According to r²SCAN+D3(BJ), CaSe2 [Cmcm] has a V/N of 26.1 Å3/atom.

According to r2SCAN, BiSb3O8 [C2] has a frequency of the lowest Γ-point optical mode (negative values denote imaginary frequencies) of 61.78 1/cm, an average high-frequency dielectric constant of 4.889 and a long-wavelength refractive index n_∞ averaged over polarisation directions of 2.211.

According to rev-vdW-DF2, AuGeTe4 [C2/m] (-2.4% equibiaxial strain in (010)) has a D(E) averaged from about 0.2 eV below to about 0.2 eV above E_F of 0.575 states/eV per atom, a strain energy of 8.555 meV atom⁻¹ and an average of the two in-plane principal stresses (tension taken as positive) of -2.143 GPa.

According to LAK, Hf2S [P6_3/mmc] (remark: doubtful) has a D(E) averaged from about 0.2 eV below to about 0.2 eV above E_F of 0.428 states/eV per atom.